| Crystal | System | Functional | Remark | net growth per cycle (GPC) of Si at 100 °C [atoms/nm²] | net growth per cycle (GPC) of Ti at 100 °C [atoms/nm²] | net growth per cycle (GPC) of Si at 200 °C [atoms/nm²] | net growth per cycle (GPC) of Ti at 200 °C [atoms/nm²] |
|---|---|---|---|---|---|---|---|
| thermal ALD of TiSi2 on Si/Ti-terminated C54-TiSi2(131) (axes a < b < c) from TiBr4, then Si2H6 | doses: 10 Pa for 2 s then 100 Pa for 10 s, with 5 s purges | a mean-field microkinetic model on RPBE//rev-vdW-DF2 (worse than guessing on published processes) | this model missed its lab check; some by-products' volatility is assumed; saturation is unsure, as dense layers rebuild the surface; no growth of TiSi2; that may be false, as this functional puts deposition too far uphill | 0.00 | 0.00 | 0.00 | 0.00 |